Simulation summary

formula & space group & case & functional & remark & result \\
\hline
TiS2 & P63mc & - & PBE+D3(BJ) & - & D(E) averaged from about 0.2 eV below to about 0.2 eV above EF 0.179 states/eV per atom \\
AlGa3N3P & P3m1 & [0001], [1-100] shear strain component = +6.75% & SCAN & - & D(E) averaged from about 0.2 eV below to about 0.2 eV above EF 0.053 states/eV per atom \\
epsilon-iron & - & uniaxial strain ∥ [11-20]: +3%, transverse dimensions constant & PW91 & doubtful & D(E) averaged from about 0.2 eV below to about 0.2 eV above EF 1.333 states/eV per atom; mean magnitude of the group velocity on the Fermi surface 3.422 10⁵ m/s; E(ε) − E(0) 14.08 meV atom⁻¹; uniaxial stress (tension positive) 14.02 GPa \\
hcp osmium & - & at a pressure of 5 GPa & DFT-LDA & - & D(E) averaged from about 0.2 eV below to about 0.2 eV above EF 0.567 states/eV per atom; mean magnitude of the group velocity on the Fermi surface 8.316 10⁵ m/s \\
CoFe2Ni4Pd & Pmmm & -1.5% strain applied along the [010] axis & GGA-PBEsol & - & D(E) averaged from about 0.2 eV below to about 0.2 eV above EF 0.698 states/eV per atom; near-EF spin polarization -58.09 %; highest spin magnetic moment among all atomic sites 2.837 Bohr magnetons; E(ε) − E(0) 1.639 meV atom⁻¹; uniaxial stress (tension positive) -3.084 GPa \\
NbS3SeTa & P3m1 & - & LDA (VWN) & - & D(E) averaged from about 0.2 eV below to about 0.2 eV above EF 0.862 states/eV per atom \\
Mn2Si2Sm & I4/mmm & biaxially strained by -1% in the (001) plane & DFT-LDA & - & D(E) averaged from about 0.2 eV below to about 0.2 eV above EF 2.429 states/eV per atom; near-EF spin polarization 77.38 %; highest spin magnetic moment among all atomic sites 5.377 Bohr magnetons \\
TaW3 & Ama2 & - & GGA-PBE & - & D(E) averaged from about 0.2 eV below to about 0.2 eV above EF 0.646 states/eV per atom \\
hcp Cu & P63/mmc & +1% biaxial strain in the (11-20) plane & DFT-LDA & - & D(E) averaged from about 0.2 eV below to about 0.2 eV above EF 0.313 states/eV per atom; mean magnitude of the group velocity on the Fermi surface 10.01 10⁵ m/s; E(ε) − E(0) 1.884 meV atom⁻¹; mean in-plane normal stress in the tension-positive convention 2.806 GPa \\
CrMo2N4Nb & P-6m2 & - & r²SCAN & - & D(E) averaged from about 0.2 eV below to about 0.2 eV above EF 0.465 states/eV per atom \\
CuO2Sn & P4mm & -1% strain applied along the [100] axis & PBE+D3(BJ) & - & D(E) averaged from about 0.2 eV below to about 0.2 eV above EF 0.426 states/eV per atom; mean magnitude of the group velocity on the Fermi surface 3.438 10⁵ m/s; E(ε) − E(0) 0.574 meV atom⁻¹; uniaxial stress (tension positive) -1.288 GPa \\
MoNbO6Sr2 & P4/mmm & - & GGA-PBE & - & D(E) averaged from about 0.2 eV below to about 0.2 eV above EF 0.228 states/eV per atom \\